LAK run on CGeHfNb (P-3m1, No. 164) finished: density of states within about 0.2 eV of the Fermi energy = 0.356 states/eV per atom
r2SCAN meta-GGA run on Ag₃GdIn₃Y₂ (Amm2, No. 38), under biaxial strain of -0.5% in the (001) plane finished: density of states within about 0.2 eV of the Fermi energy = 0.400 states/eV per atom, electron spin polarization in an energy window around EF = -6.69 %, largest single-site spin moment (m_max) = 6.872 μB
r2SCAN meta-GGA run on CuGaPd₂ (P4/mmm, No. 123), under biaxial strain of -1.6% in the (001) plane finished: density of states within about 0.2 eV of the Fermi energy = 0.183 states/eV per atom, strain-induced change in total energy = 4.177 meV per atom, mean in-plane normal stress in the tension-positive convention = -2.920 GPa
optB88-vdW run on 1T-NbSe2 (P-3m1), +2.4% uniaxial strain along [11-20] finished: density of states within about 0.2 eV of the Fermi energy = 0.669 states/eV per atom, mean Fermi velocity ⟨vF⟩ = 4.050 10⁵ m/s, strain-induced change in total energy = 4.461 meV per atom, uniaxial stress (tension positive) = 2.511 GPa
mTASK run on AgBiIn₂ (R3m, No. 160) finished: density of states within about 0.2 eV of the Fermi energy = 0.305 states/eV per atom, mean Fermi velocity ⟨vF⟩ = 11.62 10⁵ m/s
HSE12s run on Co₃Fe₃Pt₄ (P3m1, No. 156) finished: density of states within about 0.2 eV of the Fermi energy = 0.303 states/eV per atom, electron spin polarization in an energy window around EF = -11.17 %, largest single-site spin moment (m_max) = 3.575 μB
TPSS run on Ag₅AsGa (P4/mmm, No. 123) finished: density of states within about 0.2 eV of the Fermi energy = 0.318 states/eV per atom
DFT-LDA run on AgAu (Pmma, No. 51) finished: density of states within about 0.2 eV of the Fermi energy = 0.287 states/eV per atom, mean Fermi velocity ⟨vF⟩ = 10.76 10⁵ m/s
HSE06 hybrid DFT run on Fe₆GaGe₂ (P-62m, No. 189) finished: density of states within about 0.2 eV of the Fermi energy = 0.224 states/eV per atom, electron spin polarization in an energy window around EF = 14.24 %, largest single-site spin moment (m_max) = 3.078 μB
DFT (PBEsol) run on PdV₅ (C2/m, No. 12) finished: density of states within about 0.2 eV of the Fermi energy = 0.910 states/eV per atom, Voigt–Reuss–Hill shear modulus = 72.18 GPa, polycrystalline Young's modulus (Hill) = 194.2 GPa, νH = 0.345, longitudinal wave velocity of the polycrystalline aggregate = 6.337 km s⁻¹, polycrystalline transverse sound velocity = 3.083 km s⁻¹
SOGGA run on Os₂Pu (Fd-3m, No. 227) finished: density of states within about 0.2 eV of the Fermi energy = 2.166 states/eV per atom, electron spin polarization in an energy window around EF = 75.34 %, Voigt–Reuss–Hill shear modulus = 40.05 GPa, polycrystalline Young's modulus (Hill) = 114.2 GPa, elastic tensor component C11 = 293.5 GPa, elastic tensor component C12 = 234.8 GPa
r2SCAN+rVV10 run on Al₄NiSn₂Y (R-3m, No. 166) finished: density of states within about 0.2 eV of the Fermi energy = 0.200 states/eV per atom
r2SCAN+D3(BJ) run on MoNbS₄ (R3m, No. 160), pressure: 1.5 GPa (remark: doubtful: the average over energy may be far from the value at the Fermi level itself, and can even change the other way) finished: density of states within about 0.2 eV of the Fermi energy = 0.429 states/eV per atom
vdW-DF-C09 run on BaAl4 (I4/mmm), +1.5% biaxial strain in the (001) plane finished: density of states within about 0.2 eV of the Fermi energy = 0.302 states/eV per atom, strain-induced change in total energy = 3.101 meV per atom, mean in-plane normal stress in the tension-positive convention = 1.305 GPa
DFT (PBEsol) run on Ti6Ga2C (P4/mmm) finished: density of states within about 0.2 eV of the Fermi energy = 1.022 states/eV per atom, Voigt–Reuss–Hill shear modulus = 81.62 GPa, polycrystalline Young's modulus (Hill) = 205.4 GPa, elastic tensor component C11 = 268.5 GPa, elastic tensor component C12 = 81.70 GPa, elastic tensor component C13 = 95.64 GPa
r2SCAN meta-GGA run on Tl2PdSe2 (Immm) finished: density of states within about 0.2 eV of the Fermi energy = 0.106 states/eV per atom